Task: estimate the PBE0-D3(BJ)/SMD//B3LYP-D4 with 12 explicit outer waters result for the loss of H⁺ from the C$_2$H$_4$N$_3$⁺ cation to give neutral C$_2$H$_3$N$_3$ in water (ligand, in any protonation state: 1,2,3-triazole) (remark: the method's mean absolute error on like measurements is 1.6 log units).
Answer: acidity constant pK_a at 25 °C 0.0

Task: estimate the HSE06 result for F on O's site next to W on Hf's site in HfZrO4 (Pc) (an ordered alloy, in its lowest form at each charge) (remark: not checked against measurements).
Answer: relaxation volume at charge +1, Fermi level at the top of the valence band -2.0 Å³ and relaxation volume of the defect with charge +1, electron chemical potential at the CBM -0.2 Å³

Task: estimate the r2SCAN-D4/SMD//B3LYP-D4 result for the aqueous cleavage of the Si-O bond of Si(OSiH3)2(OH)-OSiH3 (a cluster model of SiO2) by H2O2 (keeping its O-O bond) (3 further explicit waters, etchant at 1 mol/L, associative path) (remark: this method missed its lab check; the change with temperature is unreliable).
Answer: log₁₀(k$_{TST}$/s⁻¹) per bond (80 °C, [etchant] = 1 M) -0.8

Q: What does PBE0-D3(BJ)//ωB97X-D3(BJ) give for the reaction Si(SiH$_3$)Cl$_2$(g) + e⁻ → SiCl$_2$⁺(g) + SiH$_3$(g) + 2e⁻ (remark: not checked against measurements)?
A: The thermochemical threshold E$_{th}$(0 K) is 11.15 eV.

Q: What does HSE06 give for O interstitial near the amorphous HfO$_2$/amorphous In$_3$GaZn$_2$O$_8$ interface (0.9 Å into the amorphous HfO2 from interface 1, bonded to 2 Hf + 1 O at charge +1, bonded to 1 Hf + 1 In + 1 Zn at charge -2) (remark: one site in one model)?
A: The net spin moment of the cell at charge -2 is 0.00 μ_B, the d(O–Zn), shortest bond of the O atom, q = -2 is 1.955 Å and the intrinsic atomic orbital charge, O atom, q = -2 is -0.98 e.

Task: estimate the HSE06 result for a Sc substitutional on Si (Sc$_\text{Si}$) in 4H-CSi (#186) (lowest-energy configuration for each charge state) (remark: not checked against measurements).
Answer: E$_f$(strained) − E$_f$(unstrained) for q = -1 at E$_F$ = E$_{VBM}$, hydrostatic ΔV/V$_0$ = -1.5% 217 meV, E$_f$(strained) − E$_f$(unstrained) for q = -1 at E$_F$ = E$_{VBM}$, hydrostatic ΔV/V$_0$ = +1.5% -213 meV, strain-induced shift in formation energy under -2% in-plane biaxial strain on (001), q = -1, E$_F$ = E$_{VBM}$ 510 meV, strain-induced shift in formation energy under +2% in-plane biaxial strain on (001), q = -1, E$_F$ = E$_{VBM}$ -707 meV, ΔE$_{form}$ (-1% strain, uniaxial stress ∥ [100], q = -1, E$_F$ at VBM, most stable orientation) 48 meV and ΔE$_{form}$ (+1% strain, uniaxial stress ∥ [100], q = -1, E$_F$ at VBM, most stable orientation) -160 meV

Task: estimate the r²SCAN result for an O atom (bonded to 2 In, 1 Ga and 1 Zn; 3.80 Å from the defect) at an O vacancy (charge 0; the missing O was bonded to 1 In, 1 Ga and 1 Zn; nearest metals Zn at 1.5 Å, Ga at 1.6 Å, In at 2.5 Å, Ga at 3.1 Å and Ga at 3.1 Å) in In-Ga-Zn oxide (amorphous, 1:3:2 metal atomic ratio) (remark: not checked against measurements; a learned potential made the glass; with the core hole its sign may differ).
Answer: ΔE$_B$(O 1s, initial state) with respect to the pristine-film O average 0.32 eV and initial-state ΔBE(O 1s) vs. the same atom without the defect 0.19 eV

Q: What does r2SCAN+rVV10 give for the reaction O-H* + Ti(NMe2)4 → O-Ti(NMe2)3* + HNMe2 (first ligand exchange) on hydroxylated (001) surface of anatase TiO$_2$, bearing 4.7 terminal OH groups per square nanometre (1.28 nm² slab cell)?
A: The length of the newly formed Ti-O bond in the product is 2.01 Å.

Task: estimate the RPBE at r2SCAN's lattice result for a P–vacancy defect pair (P$_\text{Si}$–V$_\text{O}$) in quartz (O$_2$Si) (#154) (charge +1, C1 symmetry, local vibrational mode: the only one, mainly a stretch of O-P, in a phonon gap) (remark: its lab check passed, but had no case like this).
Answer: vibrational frequency in the harmonic approximation 961 cm⁻¹

Task: estimate the a collision-limit estimate on r2SCAN-D4//PBE0-D3(BJ) result for the gas-phase reaction Cr(CO)5(PF3) → Cr(CO)4(PF3) + CO (remark: not checked against measurements).
Answer: upper limit of log10 k∞ (k∞ in s⁻¹) at 200 °C -3.5, upper limit of log10 k∞ (k∞ in s⁻¹) at 300 °C 0.2 and upper limit of log10 k∞ (k∞ in s⁻¹) at 400 °C 2.8

Q: What does B3LYP-D4/C-PCM with 12 explicit outer waters give for [Ce(C$_2$H$_4$NO$_2$)$_2$(H$_2$O)$_5$]⁺ in aqueous solution (tricapped trigonal prismatic, doublet, ligand bound by 2 amine N and 2 carboxyl O; ligand, in any protonation state: glycinate)?
A: The average Ce–O(carboxyl) bond length is 2.534 Å, the average Ce–N(amine) bond length is 2.712 Å, the mean Ce–O(aqua) distance is 2.627 Å, the no. of H-bonds donated to outer H₂O is 10 and the no. of H-bonds accepted from outer H₂O is 8.

Task: estimate the r2SCAN + harmonic transition-state theory result for O migration by the interstitial mechanism in Nb (Im-3m) (under 1 bar each of H2O and H2, as if the solution stayed dilute and no compound formed) (remark: this method missed its lab check on diffusivities; beyond the dilute limit, so only a formal value).
Answer: log10 permeability in atoms/(m·s) at 100 °C 32.6, log10 permeability in atoms/(m·s) at 400 °C 27.1 and log10 permeability in atoms/(m·s) at 800 °C 24.8

Task: estimate the r²SCAN result for an O atom (bonded to 3 In and 1 Zn; 2.98 Å from the defect) at interstitial H (charge -1; as a hydroxyl; nearest metals Zn at 2.6 Å, Zn at 2.7 Å, Zn at 2.8 Å, In at 2.9 Å and In at 3.3 Å) in amorphous InGaZnO$_4$ cooled from the melt at 270 K/ps (remark: not checked against measurements; a learned potential made the glass; metals trap two of the electrons, and in HSE06 such forms are almost never as stable as charge +1; includes a lasting rearrangement of the glass; without the cell's charged background, about 0.2 eV higher per unit of positive charge; with the core hole its sign may differ).
Answer: ΔE$_B$(O 1s, initial state) with respect to the pristine-film O average 0.03 eV and initial-state ΔBE(O 1s) vs. the same atom without the defect -0.40 eV

Task: estimate the r2SCAN+rVV10 result for single Ru atom on freestanding monolayer 1H-MoS$_2$ with an O_S substitutional defect in the upper face (at the saddle point for penetration through the sheet).
Answer: structural deformation energy of the sheet 7.18 eV

Task: estimate the r²SCAN result for an O atom (bonded to 1 Ga and 2 Zn; to 1 Ga and 3 Zn without the defect; 2.74 Å from the defect) at an O vacancy (charge 0; the missing O was bonded to 1 Ga and 2 Zn; nearest metals Ga at 1.6 Å, Zn at 1.6 Å, Zn at 2.8 Å, Zn at 3.0 Å and Zn at 3.3 Å) in In-Ga-Zn oxide (amorphous, 2:1:1 metal atomic ratio) (remark: not checked against measurements; a learned potential made the glass; with the core hole its sign may differ).
Answer: ΔE$_B$(O 1s, initial state) with respect to the pristine-film O average -0.10 eV and initial-state ΔBE(O 1s) vs. the same atom without the defect 0.02 eV

Q: What does ωB97X-D3(BJ) give for the gas-phase oxidative addition NbCp(CO)3 + H2 → NbH2Cp(CO)3?
A: The cleaved H-H bond distance in the product is 2.03 Å, the Mayer bond index of the former H–H bond in the product is 0.00, the length of the newly formed Nb–H bond in the product is 1.79 Å and the Hirshfeld charge on Nb in the product is 0.31 e.

Task: estimate the HSE06-D3(BJ)//r2SCAN+rVV10 result for the reaction Al(CO)* + CO(g) → Al(CO)2* at a top Al atom (originally bonded to 5 F) on α-AlF3(01-12) at its fivefold site (1.92 nm² cell) (remark: not checked against measurements; a state may be metastable).
Answer: reaction energy of the ligand's uptake 1.94 eV

Task: estimate the r2SCAN+rVV10 result for the SiH$_3$Cl/β-Si$_3$N$_4$(0001) adsorption system with site densities of 6.0 per nm² for NH$_2$ and 6.0 per nm² for NH (0.67 intact molecules per nm²).
Answer: E$_{def}$(surface) 0.07 eV, E$_{def}$(adsorbate) 0.06 eV, interaction energy of the strained adsorbate and surface in the distortion/interaction analysis -0.60 eV, nonlocal dispersion contribution to the adsorption energy -0.25 eV, ΔZPE of adsorption 0.06 eV and highest-frequency harmonic mode of the adsorbate 2363 cm⁻¹

Q: What does rev-vdW-DF2 give for Cp/W(110) (simulation cell of 1.14 nm² in the surface plane) (remark: not checked against measurements)?
A: The E$_{form}$ per adsorbate (mean, 0.9 nm⁻², reference states CH$_4$(g), H$_2$(g)) is 3.51 eV, the E$_{form}$ per adsorbate (mean, 1.8 nm⁻², reference states CH$_4$(g), H$_2$(g)) is 3.55 eV and the E$_{form}$ per adsorbate (mean, 3.5 nm⁻², reference states CH$_4$(g), H$_2$(g)) is 3.53 eV.

Task: estimate the r2SCAN+rVV10 result for a 3-layer stack of BN in Ab Ca Ac stacking (sites lettered from the bottom, anions in capitals) (remark: not checked against measurements).
Answer: mean on-site electrostatic potential of layer 2 with respect to that of layer 1 (layers labeled from the bottom) -92.5 mV, interlayer charge transfer (electrons moving from layer 1 up to layer 2) 2.95 ×10¹² cm⁻², mean on-site electrostatic potential of layer 3 with respect to that of layer 2 (layers labeled from the bottom) -24.7 mV and interlayer charge transfer (electrons moving from layer 2 up to layer 3) 0.14 ×10¹² cm⁻²

Q: What does HSE06 give for ZrO$_2$:Sn (polar orthorhombic, Pca2_1) with Sn on 3.12% of cation sites and 3.12% of O sites vacant, the vacancies uncompensated (fully relaxed, single Zr$_{31}$SnO$_{62}$ SQS) (remark: not checked against measurements)?
A: The ε$_r$^S (static, mean) is 26.6, the average high-frequency dielectric constant ε$_∞$ is 5.00, the static relative permittivity ε$_r$ along the long axis a at constant strain is 23.1, the low-frequency dielectric constant along [010], clamped cell is 28.0 and the static relative permittivity ε$_r$ along the polar c-axis at constant strain is 28.7.

Q: What does optB88-vdW//rev-vdW-DF2 give for the reaction Ir(EtCp)(chd)* + O* → Ir(cyclo[CH2CHCHCHCHCH])(EtCp)* + OH* on Ir(211) (chd: 1,3-cyclohexadiene) (remark: this method puts whole depositions too far uphill)?
A: The ΔE$_{rxn}$ (species adsorbed separately) is -0.96 eV.

Task: estimate the HSE06 ΔSCF on r2SCAN+rVV10 geometries result for a surface Al atom (bonded to 3 N, and to C of the adsorbate; 0.2 Å above the adsorbate-free surface's top heavy atom) beside reacted AlMe2Cl (split into CH3AlCl (on Al and N) and CH3 (on Al)) on clean (10$\bar{1}$0)-oriented AlN surface (θ = 1.08 nm⁻²) (remark: its lab check passed, but had no case like this; other products may be lower).
Answer: aluminum 2p3/2 core-electron binding energy shift (ΔCEBE) from the same level in the substrate 0.08 eV

Task: estimate the binary-encounter-Bethe (BEB) theory on Hartree-Fock orbitals with an ωB97M-V threshold result for gaseous Os(OH)4 (name: tetrahydroxoosmium) (remark: not checked against measurements; its ionization threshold is unsure; Hartree-Fock's electronic state may differ from DFT's; a ground state's spin is unsure).
Answer: electron-impact ionisation rate coefficient for Maxwellian electrons at kT = 2 eV 1.4e-16 m³/s, electron-impact ionisation rate coefficient for Maxwellian electrons at kT = 3 eV 1.3e-15 m³/s, electron-impact ionisation rate coefficient for Maxwellian electrons at kT = 5 eV 1e-14 m³/s and electron-impact ionisation rate coefficient for Maxwellian electrons at kT = 10 eV 6.2e-14 m³/s

Q: What does RPBE at r2SCAN's lattice give for a Si substitutional on Zr (Si$_\text{Zr}$) in monoclinic O$_2$Zr (defect charge 0, C1 point symmetry) (remark: the structure may be metastable in r2SCAN)?
A: The average distance between the defect Si atom and 3 neighboring O atoms is 1.674 Å.

Task: estimate the optB88-vdW//rev-vdW-DF2 result for an adlayer of TiCp on N/Ti-terminated TiN(100) (1.34 nm² cell) (remark: not checked against measurements; lies above a mixture of thinner and denser layers in rev-vdW-DF2).
Answer: average formation energy per adsorbed species at 1.5 per square nanometre, referred to solid titanium and the gases CH$_4$ and H$_2$ 4.43 eV

Task: estimate the ωB97M-V//ωB97X-D3(BJ) result for the reaction PF$_2$Cl⁺(g) → PF$_2$(g) + Cl⁺(g) (remark: not checked against measurements).
Answer: dissociation energy at 0 K 6.04 eV

Task: estimate the r2SCAN + harmonic transition-state theory result for regular zinc-oxygen bond near the interface of amorphous Al$_2$O$_3$ on amorphous In$_3$GaZn$_2$O$_8$ (0.6 Å into the amorphous In3GaZn2O8 from interface 2, total charge 0, reaction: Zn-O + H2 → Zn-H + H-O) (remark: one path at one site in one model; may include a change elsewhere in the stack; only H's modes are counted; no tunnelling; not checked against measurements).
Answer: factor by which the reverse reaction is faster with hydrogen than with deuterium at 125 °C 1.6 and factor by which the reverse reaction is faster with hydrogen than with deuterium at 400 °C 1.4

Task: estimate the ωB97M-V//ωB97X-D3(BJ) result for the gas-phase dissociation Sb(NMe2)⁻ → Sb⁻ + NMe2 (remark: not checked against measurements).
Answer: dissociation energy at 0 K 1.87 eV

Q: What does PBEsol give for the band of the rock of CH3 bonded to C (mixed with the twist of CH2 bonded to C and S; the higher in wavenumber of 2 such; one mode per cell) at the reacting site after the step EtSH → SEt* + H* (EtSH dissociates at a bond to H) on bare Mo(110) (1.1 nm² cell) (remark: not checked against measurements; the product may have lower forms)?
A: The IR intensity per cell with the field normal to the surface is 0.0 km/mol.

Task: estimate the r2SCAN+rVV10 result for a coherent epitaxial Ir layer on clean TiN(100) (remark: this method missed its lab check on wetting).
Answer: ΔE per atom for adding monolayer 1 from unstrained bulk metal (< 0 for wetting) 1.64 eV, incremental formation energy per atom of layer 2 vs. unstrained bulk metal 0.52 eV, incremental formation energy per atom of layer 3 vs. unstrained bulk metal 0.27 eV, areal energy cost of depositing the first monolayer from the bulk metal (negative if favorable) 2.95 J m-2 and energy released per atom on forming the first monolayer from free gas-phase atoms (positive if exothermic) 5.93 eV

Q: What does r2SCAN-D4//ωB97X-D3(BJ) give for the unimolecular gas-phase decomposition of Al(SiH$_3$)$_3$ to Al(SiH$_3$)$_2$ + SiH$_3$ (remark: not checked against measurements)?
A: The bond dissociation energy at 0 K is 2.66 eV.